First-principles data

Crystal & Symmetry & System & Method & Remark & Result & experimental value \\
\hline
Al3Co2Hf3Rh & - & film, in (10-10) orientation,, thickness t ≈ 12 Å (ordered-cell indices) & PBEsol & - & electronic DOS in a window of about ±0.2 eV centered on the Fermi energy 0.756 states/eV per atom & - \\
AgIrRu6 & P4/mmm, No. 123 & neutral Ag-site vacancy, 32-atom supercell, elemental reference states & MACE-MPA-0 (machine-learned potential) & - & formation enthalpy 1.17 eV & - \\
Ni9Sb2Ta & P4/mmm, No. 123 & neutral Ni-site vacancy (site 1 of 4), supercell of 48 atoms & r²SCAN & - & electronic DOS in a window of about ±0.4 eV centered on the Fermi energy 0.647 states/eV per atom & - \\
Co7Fe3Pd2 & Pmmm, No. 47 & neutral Pd-on-Fe antisite (next to 8 Co and 4 Fe), supercell of 36 atoms & r2SCAN+rVV10 & - & electronic DOS in a window of about ±0.4 eV centered on the Fermi energy 0.725 states/eV per atom; degree of spin polarisation around EF -64.17 %; total magnetization of the cell 64.26 μB; maximum site-projected spin moment 3.143 μB & - \\
PdTa2 & P4/nmm, No. 129 & (100) slab, 8.2 Å thick & MS1 & doubtful: it includes the strain energy of another functional's geometry & surface energy γ 2.70 J/m² & - \\
AlRb6Sb3 & P2_1/m, No. 11 & - & HISS & - & computed widest band gap in the vicinity of the Fermi level 1.064 eV; computed electronic gap between occupied and empty levels 1.064 eV & - \\
KNa2Sb & Fm-3m, No. 225 & (110) slab, 8.2 Å thick & HISS & - & electron affinity 2.72 eV & KNa2Sb (cubic, Fm-3m): electron affinity = 1 eV (p-type photocathode) \\
AlAu2Ca & R-3m, No. 166 & - & r²SCAN & - & cell parameter a 4.460 Å; c 15.07 Å; mass density 8.847 g/cm³; nearest-neighbor distance averaged over all atoms 2.769 Å; closest atom–atom distance 2.648 Å & - \\
GeLaNNi2 & Cmcm, No. 63 & (100) slab, 7.3 Å thick & vdW-DF-C09 & - & electronic DOS in a window of about ±0.2 eV centered on the Fermi energy 0.651 states/eV per atom & - \\
Ba4Br2C2ClIN4 & P1, No. 1 & - & TM & doubtful: it includes the strain energy of another functional's geometry & heat of formation -1.55 eV per atom & - \\
O4VW & I4_1md, No. 109 & N substitutional on O (next to 2 V and 1 W), 12.5% N doping & r2SCAN+D3(BJ)-ATM & - & electronic DOS in a window of about ±0.4 eV centered on the Fermi energy 0.320 states/eV per atom & - \\
Ba2InPt2 & C2/c, No. 15 & (010) slab, 9.3 Å thick & r2SCAN+D3(BJ)-ATM & - & electronic DOS in a window of about ±0.2 eV centered on the Fermi energy 0.513 states/eV per atom & - \\